DFT results

Task: estimate the PBEsol ΔSCF on r2SCAN+rVV10 geometries result for a surface Zn atom (bonded to 4 O; 1.8 Å below the adsorbate-free surface's top heavy atom) beside reacted GaEt3 (split into C4H10Ga (on O) and C2H5 (on Ga)) on pristine surface of amorphous InGaZnO4 (adsorbate coverage of 0.86 per nm²) (remark: its lab check passed, but had no case like this; one small patch, and a learned potential made the glass; its calibration, in a metal, may not carry over; other products may be lower).
Answer: Zn 2p3/2 core-level binding energy (CLBE, from the surface's pre-adsorption vacuum level, aligned to one measured peak) 1027.38 eV